DFT results

TiCoNi₂Al₂ (space group Amm2) | EAM (force field) (remark: doubtful: it relaxed to a cell whose proportions differ from the given one's by over 8%) | mean atomic volume: 14 Å^3/atom
Ti2WCr2B5 (space group R-3m) | PBE | magnetic moment per atom: 0.0 μB/atom